Computed values

TiTaNbMo2Tc2 (No. 160)
functional: r2SCAN
mean energy for a set of vacant lattice sites: 3.53 eV

TaCo (No. 62)
functional: r2SCAN
mean energy for a set of vacant lattice sites: 2.62 eV

TiNi14Si (No. 123)
functional: r2SCAN
mean energy for a set of vacant lattice sites: 1.07 eV

MgZr7Al6 (P-6m2)
functional: r2SCAN
mean energy for a set of vacant lattice sites: 2.12 eV

YCu3Al2 (No. 65)
functional: r2SCAN
mean energy for a set of vacant lattice sites: 1.65 eV

ordered Ta1.5Nb0.5Si (No. 42)
functional: r2SCAN
mean energy for a set of vacant lattice sites: 2.75 eV

Ti6Ru6OsAl (No. 166)
functional: r2SCAN
mean energy for a set of vacant lattice sites: 3.21 eV

Th3Ir4Si4 (No. 71)
functional: r2SCAN
mean energy for a set of vacant lattice sites: 1.95 eV

Zr8RuRh3Cu4Sn8 (No. 81)
functional: r2SCAN
mean energy for a set of vacant lattice sites: 2.49 eV

ScCo2 (P63/mmc)
functional: r2SCAN
mean energy for a set of vacant lattice sites: 1.74 eV

TiAlSi (No. 43)
functional: r2SCAN
mean energy for a set of vacant lattice sites: 1.98 eV

HfZr4Ge3 (No. 140)
functional: PBEsol
mean energy for a set of vacant lattice sites: 2.40 eV